Simulation summary

Q: What does SevenNet-l3i5 (machine-learned potential) give for Nb3CrN4 (space group R-3m)?
A: The Voigt–Reuss–Hill shear modulus is 33.57 GPa, the polycrystalline Young's modulus (Hill) is 96.86 GPa, the elastic constant C11 is 332.8 GPa, the elastic constant C12 is 247.2 GPa, the elastic constant C13 is 265.1 GPa and the elastic constant C33 is 316.1 GPa.

Task: estimate the PET-OMat-S+D3(BJ) (machine-learned potential) result for ordered CrS1.5Se0.5 (space group P3m1).
Answer: Voigt–Reuss–Hill shear modulus 35.69 GPa, polycrystalline Young's modulus (Hill) 88.20 GPa, elastic constant C11 189.1 GPa, elastic constant C12 64.91 GPa, elastic constant C13 16.39 GPa and elastic constant C33 49.67 GPa

Task: estimate the PBEsol result for Ga4AlBAs6 (space group P3m1).
Answer: Voigt–Reuss–Hill shear modulus 44.76 GPa, polycrystalline Young's modulus (Hill) 112.1 GPa, elastic constant C11 136.3 GPa, elastic constant C12 46.12 GPa, elastic constant C13 37.39 GPa and elastic constant C33 164.1 GPa

Q: What does PET-OMAD-S (machine-learned potential) give for Zr3C2N (space group Immm)?
A: The Voigt–Reuss–Hill shear modulus is 155.1 GPa, the polycrystalline Young's modulus (Hill) is 377.9 GPa, the ν_VRH is 0.218, the longitudinal wave velocity of the polycrystalline aggregate is 7.863 km/s, the polycrystalline transverse sound velocity is 4.721 km/s and the θD^el is 671.8 K.

Task: estimate the MACE-MPA-0 (machine-learned potential) result for RuCu3Al4 (space group P4/mmm).
Answer: Voigt–Reuss–Hill shear modulus 61.07 GPa, polycrystalline Young's modulus (Hill) 160.0 GPa, elastic constant C11 201.3 GPa, elastic constant C12 110.4 GPa, elastic constant C13 112.7 GPa and elastic constant C33 191.8 GPa

Q: What does PET-MAD-S 1.6 (machine-learned potential) give for CaPt2AlGa (space group P4/nmm)?
A: The Voigt–Reuss–Hill shear modulus is 28.58 GPa, the polycrystalline Young's modulus (Hill) is 78.27 GPa, the elastic constant C11 is 125.6 GPa, the elastic constant C12 is 66.80 GPa, the elastic constant C13 is 99.50 GPa and the elastic constant C33 is 149.5 GPa.

Q: What does PET-OMAD-S (machine-learned potential) give for Zr5Al2C3 (space group R-3m)?
A: The Voigt–Reuss–Hill shear modulus is 83.22 GPa, the polycrystalline Young's modulus (Hill) is 204.1 GPa, the elastic constant C11 is 250.1 GPa, the elastic constant C12 is 75.97 GPa, the elastic constant C13 is 68.06 GPa and the elastic constant C33 is 199.8 GPa.

Q: What does r2SCAN give for Ca2SiO4 (space group I4/mmm) (under 16 GPa)?
A: The Voigt–Reuss–Hill shear modulus is 134.9 GPa, the polycrystalline Young's modulus (Hill) is 341.8 GPa, the elastic constant C11 is 407.0 GPa, the elastic constant C12 is 152.2 GPa and the elastic constant C13 is 159.6 GPa.
When Ca2SiO4 (phase not stated) at ambient pressure is measured, the Young's modulus is 140 GPa.

Task: estimate the MACE-MPA-0 (machine-learned potential) result for TiTe3 (space group P4/mmm) (lattice parameters set to SnTe3 values).
Answer: Voigt–Reuss–Hill shear modulus 11.64 GPa, polycrystalline Young's modulus (Hill) 30.79 GPa, elastic constant C11 39.60 GPa, elastic constant C12 29.12 GPa, elastic constant C13 11.92 GPa and elastic constant C33 76.28 GPa

Task: estimate the MACE-MPA-0 (machine-learned potential) result for Cd2SiO4 (space group I4/mmm) (lattice parameters set to Ca2SiO4 values).
Answer: Voigt–Reuss–Hill shear modulus 68.50 GPa, polycrystalline Young's modulus (Hill) 180.0 GPa, elastic constant C11 216.9 GPa, elastic constant C12 115.4 GPa, elastic constant C13 136.6 GPa and elastic constant C33 253.4 GPa

Q: What does MACE-MPA-0 (machine-learned potential) give for CuFe2Si (space group Fm-3m)?
A: The Voigt–Reuss–Hill shear modulus is 44.44 GPa, the polycrystalline Young's modulus (Hill) is 123.5 GPa, the elastic constant C11 is 196.9 GPa, the elastic constant C12 is 181.1 GPa, the elastic constant C44 is 113.0 GPa and the ν_VRH is 0.390.

Task: estimate the SevenNet-l3i5 (machine-learned potential) result for AcCuTeO6 (space group P312).
Answer: Voigt–Reuss–Hill shear modulus 42.38 GPa, polycrystalline Young's modulus (Hill) 113.3 GPa, elastic constant C11 195.2 GPa, elastic constant C12 111.9 GPa, elastic constant C13 73.72 GPa and elastic constant C33 154.0 GPa

Q: What does r²SCAN+D3(BJ) give for CaAt2 (space group P-3m1)?
A: The Voigt–Reuss–Hill shear modulus is 7.36 GPa, the polycrystalline Young's modulus (Hill) is 18.64 GPa, the elastic constant C11 is 29.91 GPa, the elastic constant C12 is 8.28 GPa and the elastic constant C13 is 6.91 GPa.

Q: What does PET-MAD-S 1.6 (machine-learned potential) give for ordered InAs0.2Sb0.8 (space group R-3m)?
A: The Voigt–Reuss–Hill shear modulus is 25.93 GPa, the polycrystalline Young's modulus (Hill) is 66.83 GPa, the elastic constant C11 is 84.85 GPa, the elastic constant C12 is 31.58 GPa, the elastic constant C13 is 41.69 GPa and the elastic constant C33 is 74.42 GPa.

Q: What does PBEsol give for MnCoTiSi2 (space group I-4m2)?
A: The Voigt–Reuss–Hill shear modulus is 66.34 GPa, the polycrystalline Young's modulus (Hill) is 177.3 GPa, the elastic constant C11 is 241.3 GPa, the elastic constant C12 is 148.3 GPa, the elastic constant C13 is 142.5 GPa and the elastic constant C33 is 274.1 GPa.

Task: estimate the PET-MAD-S 1.6 (machine-learned potential) result for B2PN (space group I-42d).
Answer: Voigt–Reuss–Hill shear modulus 221.3 GPa, polycrystalline Young's modulus (Hill) 506.8 GPa, elastic constant C11 495.2 GPa, elastic constant C12 106.9 GPa, elastic constant C13 120.3 GPa and elastic constant C33 457.1 GPa

Q: What does MACE-MPA-0 (machine-learned potential) give for Ti4MoCu3 (space group P4/mmm)?
A: The Voigt–Reuss–Hill shear modulus is 44.90 GPa, the polycrystalline Young's modulus (Hill) is 120.5 GPa, the elastic constant C11 is 181.4 GPa, the elastic constant C12 is 119.3 GPa, the elastic constant C13 is 103.0 GPa and the elastic constant C33 is 145.9 GPa.

Q: What does PBEsol give for Pb3Sn3S2Se4 (space group P-3m1)?
A: The Voigt–Reuss–Hill shear modulus is 31.78 GPa, the polycrystalline Young's modulus (Hill) is 80.42 GPa, the elastic constant C11 is 97.51 GPa, the elastic constant C12 is 28.75 GPa, the elastic constant C13 is 44.82 GPa and the elastic constant C33 is 82.06 GPa.

Task: estimate the GAM result for In4Ga2Sb3As3 (space group P-4m2).
Answer: Voigt–Reuss–Hill shear modulus 23.96 GPa, polycrystalline Young's modulus (Hill) 59.09 GPa, elastic constant C11 71.75 GPa, elastic constant C12 12.97 GPa, elastic constant C13 25.40 GPa and elastic constant C33 60.85 GPa

Task: estimate the r2SCAN result for Ac2SeTeH2 (space group P-3m1).
Answer: Voigt–Reuss–Hill shear modulus 42.11 GPa, polycrystalline Young's modulus (Hill) 103.2 GPa, elastic constant C11 121.1 GPa, elastic constant C12 34.45 GPa and elastic constant C13 37.26 GPa

Q: What does PET-OMat-S (machine-learned potential) give for TiMo4Co (space group C2/m)?
A: The Voigt–Reuss–Hill shear modulus is 64.88 GPa, the polycrystalline Young's modulus (Hill) is 175.8 GPa, the ν_VRH is 0.355, the longitudinal wave velocity of the polycrystalline aggregate is 5.653 km/s, the polycrystalline transverse sound velocity is 2.681 km/s and the θD^el is 363.8 K.

Task: estimate the PET-OMAD-S (machine-learned potential) result for scheelite-type BaWO4 (initial symmetry I41/a).
Answer: Voigt–Reuss–Hill shear modulus 24.54 GPa, polycrystalline Young's modulus (Hill) 64.86 GPa, elastic constant C11 94.17 GPa, elastic constant C12 56.52 GPa, elastic constant C13 41.81 GPa and elastic constant C33 81.22 GPa

Q: What does PET-OMat-S (machine-learned potential) give for NbV4Pd5 (space group P4/mmm)?
A: The Voigt–Reuss–Hill shear modulus is 89.43 GPa, the polycrystalline Young's modulus (Hill) is 231.1 GPa, the elastic constant C11 is 375.7 GPa, the elastic constant C12 is 74.93 GPa, the elastic constant C13 is 110.7 GPa and the elastic constant C33 is 324.1 GPa.

Task: estimate the EAM (force field) result for Ta6AgAu (space group Pm-3).
Answer: Voigt–Reuss–Hill shear modulus 51.11 GPa, polycrystalline Young's modulus (Hill) 139.8 GPa, elastic constant C11 293.6 GPa, elastic constant C12 116.2 GPa, elastic constant C44 34.73 GPa and ν_VRH 0.367

Task: estimate the MACE-MPA-0 (machine-learned potential) result for SrInSn4 (space group Immm).
Answer: Voigt–Reuss–Hill shear modulus 13.07 GPa, polycrystalline Young's modulus (Hill) 34.76 GPa, ν_VRH 0.330, longitudinal wave velocity of the polycrystalline aggregate 2.857 km/s, polycrystalline transverse sound velocity 1.440 km/s and θD^el 155.1 K

Q: What does MACE-MPA-0 (machine-learned potential) give for Mo2RhCo (space group P4/mmm)?
A: The Voigt–Reuss–Hill shear modulus is 126.9 GPa, the polycrystalline Young's modulus (Hill) is 329.5 GPa, the elastic constant C11 is 382.7 GPa, the elastic constant C12 is 239.8 GPa, the elastic constant C13 is 191.7 GPa and the elastic constant C33 is 434.0 GPa.

Task: estimate the PET-OMat-S (machine-learned potential) result for Mn2FeIr2CoAl2 (space group P-4m2).
Answer: Voigt–Reuss–Hill shear modulus 94.81 GPa, polycrystalline Young's modulus (Hill) 245.2 GPa, elastic constant C11 349.5 GPa, elastic constant C12 81.98 GPa, elastic constant C13 159.3 GPa and elastic constant C33 275.0 GPa

Task: estimate the HSE06 result for Na2TiN2 (space group P-3m1) (on the lattice of Cu2TiN2) (remark: doubtful: the result may have an error that comes from the set-up or the analysis).
Answer: Voigt–Reuss–Hill shear modulus 70.61 GPa, polycrystalline Young's modulus (Hill) 179.2 GPa, elastic constant C11 400.5 GPa, elastic constant C12 164.4 GPa, elastic constant C13 93.13 GPa and elastic constant C33 82.91 GPa

Task: estimate the PET-OMat-S+D3(BJ) (machine-learned potential) result for In2Ga5As7 (space group R3m).
Answer: Voigt–Reuss–Hill shear modulus 32.25 GPa, polycrystalline Young's modulus (Hill) 82.20 GPa, elastic constant C11 107.5 GPa, elastic constant C12 38.39 GPa, elastic constant C13 32.90 GPa and elastic constant C33 123.4 GPa

Task: estimate the MACE-MPA-0 (machine-learned potential) result for TiMo2 (space group Fd-3m).
Answer: Voigt–Reuss–Hill shear modulus 72.16 GPa, polycrystalline Young's modulus (Hill) 193.9 GPa, elastic constant C11 278.4 GPa, elastic constant C12 171.6 GPa, elastic constant C44 88.28 GPa and ν_VRH 0.344

Q: What does SevenNet-0 (machine-learned potential) give for Ba4NiBiO8 (space group Cmmm)?
A: The Voigt–Reuss–Hill shear modulus is 30.66 GPa, the polycrystalline Young's modulus (Hill) is 80.04 GPa, the ν_VRH is 0.305, the longitudinal wave velocity of the polycrystalline aggregate is 4.092 km/s, the polycrystalline transverse sound velocity is 2.167 km/s and the θD^el is 279.5 K.

Task: estimate the PET-MAD-S 1.6 (machine-learned potential) result for In3Ga3Sb2As4 (space group P3m1).
Answer: Voigt–Reuss–Hill shear modulus 27.28 GPa, polycrystalline Young's modulus (Hill) 69.74 GPa, elastic constant C11 87.38 GPa, elastic constant C12 35.32 GPa, elastic constant C13 27.88 GPa and elastic constant C33 117.0 GPa